DFT results

With PBEsol+DMFT, we obtain for SrMnGa intermetallic (P4/nmm) a max. long-lived d moment (PM state) of 3.249 μB and a maximum short-time (τ = 0) d-shell moment of 3.457 μB.

With PBEsol+DMFT, we obtain for NbRhAuZn intermetallic (I-4m2) a max. long-lived d moment (PM state) of 0.377 μB, a maximum short-time (τ = 0) d-shell moment of 1.779 μB and a ratio of the quasiparticle effective mass to the band mass of 1.277.

Calculations on Ta2V intermetallic (I4/mmm) with PBEsol+DMFT yield a max. long-lived d moment (PM state) of 0.462 μB, a maximum short-time (τ = 0) d-shell moment of 1.890 μB and a ratio of the quasiparticle effective mass to the band mass of 1.215.

Calculations on NiRh3Co4 intermetallic (P4mm) (uniaxial strain ∥ [110]: -2.25%) with PBEsol+DMFT yield a max. long-lived d moment (PM state) of 0.871 μB, a maximum short-time (τ = 0) d-shell moment of 1.671 μB and a ratio of the quasiparticle effective mass to the band mass of 2.093.

With PBEsol+DMFT, we obtain for BaYTi2O6 (P4/mmm) a max. long-lived d moment (PM state) of 0.178 μB, a maximum short-time (τ = 0) d-shell moment of 1.258 μB and a ratio of the quasiparticle effective mass to the band mass of 1.369.

Calculations on LuNi5 (P6/mmm) (+3% uniaxial strain along [0001]) with PBEsol+DMFT yield a max. long-lived d moment (PM state) of 0.186 μB, a maximum short-time (τ = 0) d-shell moment of 1.034 μB and a ratio of the quasiparticle effective mass to the band mass of 1.792.

With PBEsol+DMFT, we obtain for WTiSe4 (Cmmm) a max. long-lived d moment (PM state) of 0.148 μB, a maximum short-time (τ = 0) d-shell moment of 1.548 μB and a ratio of the quasiparticle effective mass to the band mass of 1.056.

Calculations on palladium platinum boride (PdPt5B2) (Immm) with PBEsol+DMFT yield a max. long-lived d moment (PM state) of 0.033 μB, a maximum short-time (τ = 0) d-shell moment of 0.738 μB and a ratio of the quasiparticle effective mass to the band mass of 1.014.

Calculations on cobalt nickel antimonide (CoNi6Sb) (P4/mmm) ((110) biaxial strain, ε = +1%) with PBEsol+DMFT yield a max. long-lived d moment (PM state) of 1.552 μB and a maximum short-time (τ = 0) d-shell moment of 1.853 μB.

With PBEsol+DMFT, we obtain for Ni2PtAl3 (P3m1) (-1% biaxial strain in the (10-10) plane) a max. long-lived d moment (PM state) of 0.094 μB, a maximum short-time (τ = 0) d-shell moment of 0.979 μB and a ratio of the quasiparticle effective mass to the band mass of 1.203.

With PBEsol+DMFT, we obtain for RuPt2AgRh4 (R-3m) a max. long-lived d moment (PM state) of 1.144 μB and a maximum short-time (τ = 0) d-shell moment of 1.908 μB.

With PBEsol+DMFT, we obtain for TiW2TaSi4 (Pmm2) a max. long-lived d moment (PM state) of 0.053 μB, a maximum short-time (τ = 0) d-shell moment of 1.608 μB and a ratio of the quasiparticle effective mass to the band mass of 1.027.

Calculations on V3WFe2 intermetallic (P4/mmm) with PBEsol+DMFT yield a max. long-lived d moment (PM state) of 0.578 μB, a maximum short-time (τ = 0) d-shell moment of 1.887 μB and a ratio of the quasiparticle effective mass to the band mass of 1.621.

With PBEsol+DMFT, we obtain for calcium metavanadate (CaV2O6) (P-31m) a max. long-lived d moment (PM state) of 0.027 μB and a maximum short-time (τ = 0) d-shell moment of 1.435 μB.

With PBEsol+DMFT, we obtain for Fe3GaCd2 intermetallic (P4/mmm) a max. long-lived d moment (PM state) of 2.300 μB and a maximum short-time (τ = 0) d-shell moment of 2.548 μB.

Calculations on ordered Mo0.25W0.75S1.75Te0.25 (P3m1) with PBEsol+DMFT yield a max. long-lived d moment (PM state) of 0.000 μB and a maximum short-time (τ = 0) d-shell moment of 1.729 μB.

Calculations on Ta2Mn3Al intermetallic (P4/mmm) ((110) biaxial strain, ε = -2.4%) with PBEsol+DMFT yield a max. long-lived d moment (PM state) of 0.697 μB, a maximum short-time (τ = 0) d-shell moment of 1.972 μB and a ratio of the quasiparticle effective mass to the band mass of 1.642.

With PBEsol+DMFT, we obtain for ScCu2Co (P4/mmm) a max. long-lived d moment (PM state) of 0.053 μB, a maximum short-time (τ = 0) d-shell moment of 1.367 μB and a ratio of the quasiparticle effective mass to the band mass of 1.064.

With PBEsol+DMFT, we obtain for Cu2 Ge1 Mn1 S4 (I-42m) a max. long-lived d moment (PM state) of 4.757 μB and a maximum short-time (τ = 0) d-shell moment of 4.784 μB.

With PBEsol+DMFT, we obtain for NbRhCoCu intermetallic (F-43m) a max. long-lived d moment (PM state) of 0.152 μB, a maximum short-time (τ = 0) d-shell moment of 1.714 μB and a ratio of the quasiparticle effective mass to the band mass of 1.306.

Calculations on CoPt3 (Pm-3m) (+2% biaxial strain in the (110) plane) with PBEsol+DMFT yield a max. long-lived d moment (PM state) of 1.715 μB, a maximum short-time (τ = 0) d-shell moment of 1.959 μB and a ratio of the quasiparticle effective mass to the band mass of 3.506.

Calculations on wurtzite manganese monosulfide (at 3 GPa) with PBEsol+DMFT (remark: not the ground state) yield a max. long-lived d moment (PM state) of 4.357 μB and a maximum short-time (τ = 0) d-shell moment of 4.416 μB.

With PBEsol+DMFT, we obtain for Pd3In intermetallic (Pm-3m) (uniaxial strain ∥ [111]: +1.6%) a max. long-lived d moment (PM state) of 0.031 μB, a maximum short-time (τ = 0) d-shell moment of 0.672 μB and a ratio of the quasiparticle effective mass to the band mass of 1.055.

With PBEsol+DMFT, we obtain for ZrMnPt2 intermetallic (Pmmm) ((001) biaxial strain, ε = +0.5%) (remark: not the ground state) a max. long-lived d moment (PM state) of 3.023 μB and a maximum short-time (τ = 0) d-shell moment of 3.306 μB.

Calculations on ReNiSn intermetallic (F-43m) (same cell size and shape as MnNiSn) with PBEsol+DMFT yield a max. long-lived d moment (PM state) of 0.116 μB, a maximum short-time (τ = 0) d-shell moment of 1.018 μB and a ratio of the quasiparticle effective mass to the band mass of 1.079.

Calculations on Hf2 Se4 Te2 V1 (C2/m) (at 6 GPa) with PBEsol+DMFT yield a max. long-lived d moment (PM state) of 1.593 μB, a maximum short-time (τ = 0) d-shell moment of 2.267 μB and a ratio of the quasiparticle effective mass to the band mass of 2.309.

Calculations on manganese cobalt indium nitride (Mn2CoInN) (P4/mmm) with PBEsol+DMFT yield a max. long-lived d moment (PM state) of 2.157 μB and a maximum short-time (τ = 0) d-shell moment of 2.750 μB.

With PBEsol+DMFT, we obtain for MnAl5 intermetallic (P-62m) a max. long-lived d moment (PM state) of 0.328 μB, a maximum short-time (τ = 0) d-shell moment of 2.016 μB and a ratio of the quasiparticle effective mass to the band mass of 1.358.

With PBEsol+DMFT, we obtain for VFeNi4 (Cmmm) (on the lattice of VFePd4) a max. long-lived d moment (PM state) of 2.202 μB and a maximum short-time (τ = 0) d-shell moment of 2.576 μB.

With PBEsol+DMFT, we obtain for lithium chromium bromide (Li2CrBr4) (C2/m) ((010) biaxial strain, ε = +1.6%) a max. long-lived d moment (PM state) of 3.994 μB and a maximum short-time (τ = 0) d-shell moment of 4.050 μB.

With PBEsol+DMFT, we obtain for Na3Mn2AsO6 (C2/m) (on the lattice of Na3Mn2SbO6) a max. long-lived d moment (PM state) of 4.857 μB and a maximum short-time (τ = 0) d-shell moment of 4.871 μB.

With PBEsol+DMFT, we obtain for Mn2VGa3 intermetallic (P4/mmm) a max. long-lived d moment (PM state) of 2.922 μB and a maximum short-time (τ = 0) d-shell moment of 3.226 μB.